[r2SCAN] GaN, Al_Ga-B_Ga pair, charge +1, Cs symmetry, local vibrational mode: the 3rd highest of 10 found about its light atoms, mostly of atoms other than the defect's B and Al (remark: further local modes may be missing): share of the mode's kinetic energy (on an N 1.54 Å from the defect's B) = 0.32, share of the mode's kinetic energy (on an N 1.53 Å from the defect's B, the higher in share of 2 such) = 0.31, share of the mode's kinetic energy (on an N 1.53 Å from the defect's B, the lower in share of 2 such) = 0.30